At the r2SCAN level, dissolved Au in Re in P63/mmc (remark: this method missed its lab check on differences between solutes) shows an equilibrium activation enthalpy of vacancy-assisted diffusion, with its most stable site as the zero of energy of 4.91 eV.
At the r2SCAN level, Hf impurity in Al in Fm-3m (remark: this method missed its lab check on differences between solutes) shows an equilibrium activation enthalpy of vacancy-assisted diffusion, with its most stable site as the zero of energy of 2.16 eV.